PET-OMat-S+D3(BJ) (machine-learned potential) run on Cd₄Mn₂Se₃Te₃ [Pm, no. 6], -3.6% biaxial (001) strain at constant perpendicular cell length finished: energy relative to the unstrained cell = 26.48 meV/atom, mean in-plane stress, positive in tension = -4.056 GPa
SevenNet-0 (machine-learned potential) run on ordered ZnS₀.₅Se₀.₅ [R3m, no. 160], [0001] axis strained uniaxially by +2.4% finished: energy relative to the unstrained cell = 3.542 meV/atom, uniaxial stress, positive in tension = 2.159 GPa
MACE-MPA-0 (machine-learned potential) run on ordered Sn₀.₂Si₀.₈C [Imm2, no. 44], under biaxial strain of +1% in the (001) plane finished: energy relative to the unstrained cell = 2.323 meV/atom, mean in-plane stress, positive in tension = 3.195 GPa
PW91 run on α-WO₃ [P4/nmm, no. 129], under biaxial strain of -1.5% in the (100) plane (remark: doubtful: it includes the strain energy of another functional's geometry) finished: energy relative to the unstrained cell = 17.59 meV/atom
MACE-MPA-0 (machine-learned potential) run on ordered CdSe₀.₅S₀.₅ [Pmn2₁, no. 31], under biaxial strain of +1% in the (001) plane finished: energy relative to the unstrained cell = 0.586 meV/atom, mean in-plane stress, positive in tension = 0.330 GPa
MACE-MPA-0 (machine-learned potential) run on FeB (iron boride) [Pnma, no. 62], under biaxial strain of -1.5% in the (001) plane finished: energy relative to the unstrained cell = 5.542 meV/atom, mean in-plane stress, positive in tension = -7.830 GPa
PET-MAD-S 1.6 (machine-learned potential) run on intermetallic MgAg₂In [Fm3̄m, no. 225], [111] axis strained uniaxially by -4.5% finished: energy relative to the unstrained cell = 17.38 meV/atom, uniaxial stress, positive in tension = -7.113 GPa
PBEsol run on GeSi₂O₆ [C2, no. 5], [001] axis strained uniaxially by -1.2% finished: energy relative to the unstrained cell = 0.582 meV/atom, uniaxial stress, positive in tension = -1.136 GPa
PET-MAD-S 1.6 (machine-learned potential) run on CdZn₃S₃Se [Pm, no. 6], under biaxial strain of +0.5% in the (001) plane finished: energy relative to the unstrained cell = 0.377 meV/atom, mean in-plane stress, positive in tension = 0.553 GPa
GFN1-xTB (tight binding) run on Ga₆AlP₃As₄ [R3m, no. 160], under biaxial strain of -1% in the (0001) plane finished: energy relative to the unstrained cell = 1.975 meV/atom, mean in-plane stress, positive in tension = -1.405 GPa
SevenNet-0+D3(BJ) (machine-learned potential) run on Bi₄Sb₂Te₅Se [P3m1, no. 156], under biaxial strain of +1% in the (0001) plane finished: energy relative to the unstrained cell = 0.804 meV/atom, mean in-plane stress, positive in tension = 0.401 GPa
r2SCAN run on K4ZnAsP [R3m], +3% uniaxial strain along [11-20] finished: energy relative to the unstrained cell = 2.537 meV/atom, uniaxial stress, positive in tension = 0.798 GPa
MACE-MPA-0 (machine-learned potential) run on K₃NbO₈ (potassium niobium oxide) [I4̄2m, no. 121], under biaxial strain of +3.6% in the (100) plane finished: energy relative to the unstrained cell = 7.060 meV/atom, mean in-plane stress, positive in tension = 1.863 GPa
MACE-MPA-0 (machine-learned potential) run on intermetallic Ti₃Mo₃Co₇ [R3m, no. 160], under biaxial strain of -1.5% in the (112̄0) plane finished: energy relative to the unstrained cell = 5.181 meV/atom, mean in-plane stress, positive in tension = -4.407 GPa
PBEsol run on Pb₂GeSe₃ [P3̄m1, no. 164], +1% biaxial (101̄0) strain at constant perpendicular cell length finished: energy relative to the unstrained cell = 2.024 meV/atom, mean in-plane stress, positive in tension = 1.316 GPa
PET-OMAD-S (machine-learned potential) run on intermetallic VW₃ [Cmmm, no. 65], under biaxial strain of +0.8% in the (010) plane finished: energy relative to the unstrained cell = 2.375 meV/atom, mean in-plane stress, positive in tension = 3.122 GPa
PET-OMat-S (machine-learned potential) run on ScBi₂FeO₆ (scandium bismuth iron oxide) [R3, no. 146], under biaxial strain of +1.5% in the (0001) plane (remark: not the ground state) finished: energy relative to the unstrained cell = 5.141 meV/atom, mean in-plane stress, positive in tension = 3.924 GPa
SevenNet-l3i5 (machine-learned potential) run on FeNiB2 [Imma], +4.5% biaxial strain in the (001) plane finished: energy relative to the unstrained cell = 31.82 meV/atom, mean in-plane stress, positive in tension = 13.91 GPa
PET-OMAD-S (machine-learned potential) run on BaSrHf₂O₆ (barium strontium hafnium oxide) [P4/mmm, no. 123], under biaxial strain of -1.5% in the (110) plane finished: energy relative to the unstrained cell = 6.621 meV/atom, mean in-plane stress, positive in tension = -5.166 GPa
MACE-MPA-0 (machine-learned potential) run on intermetallic MoAg [Cmmm, no. 65], [100] axis strained uniaxially by -2.4% finished: energy relative to the unstrained cell = 0.716 meV/atom, uniaxial stress, positive in tension = -0.513 GPa
PBEsol run on intermetallic TaWCo₆ [P6̄m2, no. 187], [0001] axis strained uniaxially by -2% (remark: doubtful) finished: energy relative to the unstrained cell = 6.890 meV/atom
PBEsol run on Y₂ScInN₄ (yttrium scandium indium nitride) [C2/m, no. 12], [001] axis strained uniaxially by +1.2% finished: energy relative to the unstrained cell = 1.530 meV/atom, uniaxial stress, positive in tension = 3.096 GPa
PBEsol run on ordered W₀.₅Mo₀.₅Te₂, 2D sheet, in-plane strain: +1%, biaxial finished: energy relative to the unstrained cell = 2.082 meV/atom, mean in-plane stress, positive in tension = 1.067 N/m
MACE-MPA-0 (machine-learned potential) run on Li₂SbOF₅ [P3₁, no. 144], +1.6% biaxial (0001) strain at constant perpendicular cell length finished: energy relative to the unstrained cell = 1.447 meV/atom, mean in-plane stress, positive in tension = 1.155 GPa